Calculated properties

Crystal & System & Method & Remark & Cartesian force constant between the bond's two atoms (along the bond) [eV/Å²] \\
\hline
amorphous InGaZnO4 with 6.9 OH per nm² & band of the Zn-O stretch of OH bonded to two Zn (one mode per cell) at the reacting site after the step O-AlCl2* + H2O → O-AlCl(OH)* + HCl (earlier: AlCl3 monomer binds at O-H and loses Cl as HCl), 1.2 nm² cell & r2SCAN+rVV10 & one small patch, and a learned potential made the glass; noisy force constants; the product may have lower forms & 5.1 \\